Calculated properties

Pd4AuSn [C2/m], 119Sn Mössbauer spectrum
functional: r2SCAN meta-GGA
isomer shift against CaSnO3 or SnO2 (Sn): 1.50 mm/s
quadrupole splitting (Sn): -0.68 mm/s
field gradient Vzz (Sn): 8.15 ×10²¹ V/m²
field gradient's asymmetry (Sn): 0.20

Sc12In3Sn [P4/mmm], 119Sn Mössbauer spectrum
functional: r2SCAN meta-GGA
isomer shift against CaSnO3 or SnO2 (Sn): 1.58 mm/s
quadrupole splitting (Sn): 0.00 mm/s
field gradient Vzz (Sn): 0.051 ×10²¹ V/m²
field gradient's asymmetry (Sn): 0.00

Pd2Pt5Sn [Pbam], 119Sn Mössbauer spectrum
functional: r2SCAN meta-GGA
isomer shift against CaSnO3 or SnO2 (Sn): 1.23 mm/s
quadrupole splitting (Sn): 0.31 mm/s
field gradient Vzz (Sn): -3.76 ×10²¹ V/m²
field gradient's asymmetry (Sn): 0.25

HgNpSnBr6 [P312], 119Sn Mössbauer spectrum
functional: r²SCAN+rVV10
isomer shift against CaSnO3 or SnO2 (Sn): 4.15 mm/s
quadrupole splitting (Sn): -0.01 mm/s
field gradient Vzz (Sn): 0.159 ×10²¹ V/m²
field gradient's asymmetry (Sn): 0.00

YRh5Sn2 [Immm], 119Sn Mössbauer spectrum
functional: r2SCAN meta-GGA
isomer shift against CaSnO3 or SnO2 (Sn): 1.69 mm/s
quadrupole splitting (Sn): 1.12 mm/s
field gradient Vzz (Sn): -12.9 ×10²¹ V/m²
field gradient's asymmetry (Sn): 0.56

SrSn(IO3)6 [R-3], 119Sn Mössbauer spectrum
functional: r2SCAN meta-GGA
isomer shift against CaSnO3 or SnO2 (Sn): 0.08 mm/s
quadrupole splitting (Sn): 0.09 mm/s
field gradient Vzz (Sn): -1.10 ×10²¹ V/m²
field gradient's asymmetry (Sn): 0.00

La2MgSnO6 [P21/c], 119Sn Mössbauer spectrum
functional: r2SCAN meta-GGA
isomer shift against CaSnO3 or SnO2 (Sn): 0.13 mm/s
quadrupole splitting (Sn): 0.14 mm/s
field gradient Vzz (Sn): -1.46 ×10²¹ V/m²
field gradient's asymmetry (Sn): 0.87

La3NiPd2Sn3 [P-62m], 119Sn Mössbauer spectrum
functional: r2SCAN meta-GGA
isomer shift against CaSnO3 or SnO2 (Sn): 1.84 mm/s
quadrupole splitting (Sn): -0.76 mm/s
field gradient Vzz (Sn): 9.12 ×10²¹ V/m²
field gradient's asymmetry (Sn): 0.04